Computed values

When the titanium nickel hydride TiNi4H (P4/mmm) is calculated with r2SCAN, the bulk modulus is 213 GPa.

We ran r2SCAN on the magnesium tantalum nitride Mg2TaN3 (Cmc21) and found that its heat of formation is -1.28 eV/atom.

When the (10-11) facet of barium beryllium oxide BaBe3O4 (P-62c) is calculated with r2SCAN, the surface formation energy is 1.20 J/m².

We ran r2SCAN on the (21-30) facet of zinc zirconium titanium nitride Zn4Zr3TiN8 (P3m1) and found that its surface formation energy is 1.77 J/m².

When Y2CuP2 (P63/mmc) is calculated with r2SCAN, the magnetization M is 0.00 μ_B/atom.

When yttrium sesquicarbide (Y2C3) (I-43d) is calculated with r2SCAN, the heat of formation is -0.39 eV/atom.

When the (11-1) facet of cesium stannate (Cs2SnO3) (C2/m) is calculated with r2SCAN, the surface formation energy is 0.22 J/m².

When La3Cu2GaO9 (P-3c1) is calculated with Meep, on r2SCAN+U with the gap of HSE06, the WGP extinction ratio at 365 nm is 18.5 dB and the pass-axis transmittance of the wire grid at 365 nm is 63 %.

When the strontium calcium oxide Sr5CaO6 (C2/m) is calculated with HSE06, the theoretical bandgap is 4.84 eV.

We ran r2SCAN on MgLiAsS4 (I-4) and found that its bulk modulus is 27 GPa.

When the sodium scandium selenide NaScSe (P4/nmm) is calculated with r2SCAN+rVV10, the V/N is 26.6 Å^3/atom.

We ran r2SCAN on the (101) facet of Sn4GeSbI (I-4m2) and found that its surface formation energy is 0.28 J/m².

When barium zinc oxysulfide (BaZnOS) (Cmcm) is calculated with HSE06, the heat of formation is -1.93 eV/atom.

When rutile tin dioxide (P42/mnm) is calculated with r2SCAN, the phonon thermal conductivity κph in the direction where it is highest, from the Boltzmann equation with r2SCAN at 300 K is 59.90 W m⁻¹ K⁻¹.

When Al2Ga2Sb3As (P-4m2) is calculated with r2SCANh (remark: without LO-TO splitting), the highest Γ-point phonon frequency is 354 1/cm.

We ran r2SCAN on the strontium cadmium zinc antimonide SrCdZnSb2 (P3m1) and found that its energy relative to competing phases is 26 meV/atom.

When ZnGeCl4 (P21/c) is calculated with HSE06, the theoretical bandgap is 4.85 eV.

When Hf2RhIr intermetallic (Cmcm) is calculated with LDA, the magnetization M is 0.00 μ_B/atom.

When VO2 (P-3m1) (double counting: following, bands: r2scan, kelvin: 600, wavelength: 633) is calculated with r2SCAN+DMFT at 600 K with no U on the anions, the energy gap of the paramagnetic phase in the DMFT optical-response calculation is 0.0 eV, the reflectance at a wavelength of 633 nm from dynamical mean-field theory is 10 %, the optical absorption coefficient α at λ = 633 nm (DMFT) is 4.4 per μm, the conductivity spectral weight from 0 to 0.5 eV in DMFT, normalised to its band-theory value is 62 %, the DMFT solar absorptance of a flat metal surface is 77 % and the light transmittance τv (10 nm film, DMFT) is 90 %. In the lab, VO2 (monoclinic, P21/c) shows a band gap of 0.7 eV (low-temperature semiconducting phase).

When Y2Zn17 intermetallic (R-3m) is calculated with r2SCAN, the modulus of rigidity is 63 GPa and the Young's modulus (Y) is 154 GPa.

We ran r2SCAN+rVV10 on LiGaGeSi4As2 (R3m) and found that its modulus of rigidity is 35 GPa and its Young's modulus (Y) is 88 GPa.

When the potassium erbium oxide KErO2 (R-3m) is calculated with r2SCAN, the bulk modulus is 95 GPa.

When the (112) facet of titanium niobium oxide TiNbO4 (P21212) is calculated with r2SCAN, the surface formation energy is 1.01 J/m².

When the (010) facet of cobalt platinum phosphide CoPtP4 (P21/c) (nonmagnetic calculation) is calculated with r2SCAN, the surface formation energy is 1.22 J/m².